Simulation summary

Formula	Case	Method	Remark	Strongest force attracting the HfCl$_4$ species back towards the surface [eV/Å]	Outward normal displacement Δz of HfCl$_4$ at the force maximum [Å]	Emission angle θ with respect to the surface normal as the HfCl$_4$ comes clear [degrees]	Lateral kinetic energy of HfCl$_4$ as it clears the surface [eV]	Rovibrational kinetic energy of HfCl$_4$ as it clears the surface [eV]	E$_k$(slab) when the HfCl$_4$ gets clear of the surface [eV]
a-HfO$_2$ with each replaced O exchanged for 2 Cl, 7.5 per nm², starting from the bare surface	recoil ejection of HfCl4 from the surface, outward normal recoil on the HfCl$_4$ moiety as a whole, bridging ligands shared with neighbours included, surface coordination 2 Hf-Cl/1 Cl-Hf, Hf 1.39 Å down from the highest atom, 1.19 nm² surface cell, 0 K, 5.693 eV, one trajectory	r2SCAN molecular dynamics	a learned potential made the glass	2.19	0.57	40	0.63	0.53	0.72